Calculated properties

We ran rev-vdW-DF2 on Ar (#166) and found that its energy relative to the fcc structure is -0.06 meV/atom. We ran r2SCAN+rVV10 on Rn (#225) (R-3m starting geometry) and found that its energy relative to the fcc structure is 0.00 meV/atom. We ran PBEsol+D3(BJ) on Kr (#229) and found that its energy relative to the fcc structure is 3.77 meV/atom.